4H-SiC(0001), with one H on each top Si atom, after adsorbing 2.0 H per nm², reaction 1/2 H2(g) → H(surface), 0.98 nm² supercell / RPBE//r2SCAN+rVV10 (remark: r2SCAN+rVV10 missed its lab check on metals; a rebuilt layer, which a real surface needn't reach; on the hexagonally stacked one of this polytype's two terraces) / mean reaction energy (from zero up to this coverage) 0.71 eV
hydroxylated wurtzite ZnO(0001) (5.6 bridging OH/nm²) with 5.5 OH/nm² exchanged for Cl, reaction OH(surface) + HCl(g) → Cl(surface) + H2O(g), 1.08 nm² supercell / HSE06//r2SCAN+rVV10 (remark: not checked against measurements; the polar slab has an unscreened field) / mean reaction energy (from zero up to this coverage) -0.95 eV / mean reaction energy (from 3.7 per nm² up to this coverage) -0.67 eV
initially unpassivated nickel (111) surface with sulfur adsorbed to an areal density of 14.4 atoms/nm², reaction H2S(g) → S(surface) + H2(g), 0.62 nm² supercell / rev-vdW-DF2//r2SCAN+rVV10 (remark: r2SCAN+rVV10 missed its lab check; a rebuilt layer, which a real surface needn't reach; its electronic state is in doubt) / mean reaction energy (from zero up to this coverage) -1.24 eV
initially bare Si0.5Ge0.5(100), with buckled dimers (p(2×2)), after adsorbing 1.6 F per nm², reaction 1/2 F2(g) → F(surface), 1.23 nm² supercell / rev-vdW-DF2//r2SCAN+rVV10 (remark: r2SCAN+rVV10 missed its lab check on metals; one random arrangement of the alloy) / mean reaction energy (from zero up to this coverage) -4.33 eV
initially bare bixbyite In2O3(111), after replacing 6.8 O per nm² by 2 Cl each, reaction O(surface) + 2 HCl(g) → 2 Cl(surface) + H2O(g), 1.78 nm² cell / r2SCAN+rVV10 (remark: not checked against measurements; a rebuilt layer, which a real surface needn't reach) / mean reaction energy (from zero up to this coverage) -1.64 eV / mean reaction energy (from 5.1 per nm² up to this coverage) -0.70 eV
initially unpassivated aluminum (110) surface with hydrogen adsorbed to an areal density of 1.1 atoms/nm², reaction 1/2 H2(g) → H(surface), 0.90 nm² supercell / RPBE//r2SCAN+rVV10 (remark: r2SCAN+rVV10 missed its lab check) / mean reaction energy (from zero up to this coverage) 0.14 eV
originally bare rutile-type TiO2(110) slab with 7.8 O nm⁻² removed and 2 F added in place of each, reaction O(surface) + F2(g) → 2 F(surface) + 1/2 O2(g), 1.15 nm² supercell / HSE06//r2SCAN+rVV10 (remark: not checked against measurements; a rebuilt layer, which a real surface needn't reach; sensitive to the slab's thickness) / mean reaction energy (from zero up to this coverage) -4.38 eV
initially bare AlN(10-10), after adsorbing 19.4 F per nm², reaction 1/2 F2(g) → F(surface), 0.93 nm² cell / rev-vdW-DF2//r2SCAN+rVV10 (remark: not checked against measurements; a rebuilt layer, which a real surface needn't reach) / mean reaction energy (from zero up to this coverage) -3.71 eV / mean reaction energy (from 13.0 per nm² up to this coverage) -3.39 eV
F-substituted a-HfO2 (initially bare, 10.0 O nm⁻² replaced, 2 F for each), reaction O(surface) + 2 HF(g) → 2 F(surface) + H2O(g), 1.20 nm² supercell / rev-vdW-DF2//r2SCAN+rVV10 (remark: not checked against measurements; a rebuilt layer, which a real surface needn't reach; one patch of a glass that a learned potential made; the slab may be too thin) / mean reaction energy (from zero up to this coverage) -1.55 eV / mean reaction energy (from 7.5 per nm² up to this coverage) -1.13 eV
F-substituted a-Al2O3 (initially bare, 0.9 O nm⁻² replaced, 2 F for each), reaction O(surface) + 2 HF(g) → 2 F(surface) + H2O(g), 1.11 nm² supercell / r2SCAN+rVV10 (remark: not checked against measurements; a rebuilt layer, which a real surface needn't reach; one patch of a glass that a learned potential made; the slab may be too thin) / mean reaction energy (from zero up to this coverage) -3.25 eV
Si(111)-H surface (one H on each top Si atom) at an adsorbed HF coverage of 2.6 per nm², reaction HF(g) → HF(surface, split or whole), 1.15 nm² supercell / HSE06//r2SCAN+rVV10 (remark: r2SCAN+rVV10 missed its lab check on metals; a rebuilt layer, which a real surface needn't reach) / mean reaction energy (from zero up to this coverage) -0.93 eV / mean reaction energy (from 1.7 per nm² up to this coverage) -1.36 eV
initially unpassivated copper (110) surface with fluorine adsorbed to an areal density of 16.7 atoms/nm², reaction 1/2 F2(g) → F(surface), 0.72 nm² supercell / RPBE//r2SCAN+rVV10 (remark: r2SCAN+rVV10 missed its lab check; a rebuilt layer, which a real surface needn't reach) / mean reaction energy (from zero up to this coverage) -2.34 eV / mean reaction energy (from 11.2 per nm² up to this coverage) -2.07 eV
initially bare Ge(100), with buckled dimers (p(2×2)), after adsorbing 1.6 HF per nm², reaction HF(g) → HF(surface, split or whole), 1.28 nm² cell / rev-vdW-DF2//r2SCAN+rVV10 (remark: r2SCAN+rVV10 missed its lab check on metals) / mean reaction energy (from zero up to this coverage) -1.27 eV / mean reaction energy (from 0.8 per nm² up to this coverage) -1.27 eV
initially unpassivated iridium (100) surface with hydrogen adsorbed to an areal density of 27.2 atoms/nm², reaction H(g) → H(surface), 1.18 nm² supercell / RPBE//r2SCAN+rVV10 (remark: r2SCAN+rVV10 missed its lab check) / mean reaction energy (from zero up to this coverage) -2.59 eV
F-substituted monolayer MoS2 with 5.7 S atoms per nm² replaced, reaction S(surface) + 1/2 F2(g) → F(surface) + 1/2 S2(g), 1.40 nm² supercell / rev-vdW-DF2//r2SCAN+rVV10 (remark: not checked against measurements; a rebuilt layer, which a real surface needn't reach) / mean reaction energy (from zero up to this coverage) -0.18 eV
initially unpassivated molybdenum (110) surface with sulfur adsorbed to an areal density of 14.3 atoms/nm², reaction 1/2 S2(g) → S(surface), 0.84 nm² supercell / RPBE//r2SCAN+rVV10 (remark: r2SCAN+rVV10 missed its lab check; a rebuilt layer, which a real surface needn't reach) / mean reaction energy (from zero up to this coverage) -2.04 eV / mean reaction energy (from 10.7 per nm² up to this coverage) -0.62 eV